First-principles data

compound  space group  functional  shear modulus μ [GPa]  modulus of elasticity in tension [GPa]  Poisson's coefficient ν  density ρ [g cm⁻³]  bulk modulus [GPa]  A_U
Al2 Li2 N8 O1 Sr4 Ta2  P21/c  DFT (r2SCAN)  52.5  131  0.25  5.35  81.7  0.67